Simulation summary

| Crystal | Space group | Method | Result | experimental value |
|---|---|---|---|---|
| cubic strontium titanate | Pm-3m, No. 221 | PBE | a-axis length 3.941 Å | a = 3.905 Å (cubic perovskite, bulk) |
| InGa2Sb3 | P3m1 | PBEsol | a-axis length 4.419 Å; length of lattice vector c 10.85 Å; ρ 5.607 g/cm³; mean nearest-neighbor separation 2.674 Å; minimum nearest-neighbour distance 2.644 Å | - |